DFT results

| formula | symmetry | method | one-dimensional r.m.s. amplitude of vibration of zinc atoms at 298 K [angstrom] | one-dimensional r.m.s. amplitude of vibration of boron atoms at 298 K [angstrom] | one-dimensional r.m.s. amplitude of vibration of sulfur atoms at 298 K [angstrom] | one-dimensional r.m.s. amplitude of vibration of oxygen atoms at 298 K [angstrom] |
|---|---|---|---|---|---|---|
| trigonal Zn4B2S6O25 | P-3 | DFT (r2SCAN) | 0.092 | 0.078 | 0.077 | 0.108 |